Simulation summary

[PET-OMAD-S (machine-learned potential)] Cu8Te3SeS4 in P1: maximum phonon frequency at Γ (simulation cell) = 349.1 1/cm, Cu2TeS–Cu2SeS mixing energy (Cmc21 endmembers as reference) = 0.550 meV atom⁻¹